Simulation summary

amorphous InGaZnO4, O atom (bonded to 3 In and 1 Zn; 3.48 Å from the defect) at an O vacancy holding one H (charge -1; as H on metal; the missing O was bonded to 3 In and 1 Ga; nearest metals In at 1.6 Å, In at 1.8 Å, In at 2.2 Å, Zn at 3.5 Å and Ga at 3.6 Å); r²SCAN (remark: not checked against measurements; a learned potential made the glass; metals trap two of the electrons, and in HSE06 such forms are almost never as stable as charge +1; without the cell's charged background, about 0.2 eV higher per unit of positive charge; with the core hole its sign may differ); initial-state O 1s core-level shift (CLS) from the mean O binding energy in the defect-free film 0.17 eV; O 1s BE shift (initial state only, same atom, defective minus pristine) -0.11 eV